| compound | system | functional | remark | Fermi level, counted upwards from the conduction band minimum, at which the ion takes two electrons and parts into a neutral O vacancy and a distant ion (charge +1) [eV] |
|---|---|---|---|---|
| one F atom replacing one O atom in amorphous In-Ga-Zn oxide (In:Ga:Zn atomic ratio 1:1:2) | at an O site originally bonded to Zn at 1.98 Å, In at 2.11 Å, Zn at 2.13 Å, In at 2.21 Å | HSE06 hybrid DFT | a learned potential made the glass; not checked against measurements; one site in one model | 0.64 |
| Cl on O's site in amorphous In-Ga-Zn oxide (In:Ga:Zn = 4:2:3) | mean over sites | DD-PBE0 | a learned potential made the glass; not checked against measurements; some of the neutral vacancies are shallow in r2SCAN, and may ionise in a larger cell | 0.18 |
| substitutional fluorine impurity (F_O) in low-density (5.24 g cm⁻³) amorphous InGaZnO$_{4}$ | mean over sites | HISS | a learned potential made the glass; not checked against measurements | 0.18 |
| one Cl atom replacing one O atom in amorphous In-Ga-Zn oxide (In:Ga:Zn atomic ratio 1:3:2) | at an O site originally bonded to Ga at 1.85 Å, In at 2.09 Å, In at 2.09 Å | HISS | a learned potential made the glass; not checked against measurements; one site in one model | 0.11 |
| F on O's site in amorphous In-Ga oxide (In:Ga = 3:1) | at an O site originally bonded to Ga at 1.84 Å, Ga at 1.98 Å, In at 2.24 Å, In at 2.43 Å | r2SCAN meta-GGA | a learned potential made the glass; not checked against measurements; one site in one model | 0.96 |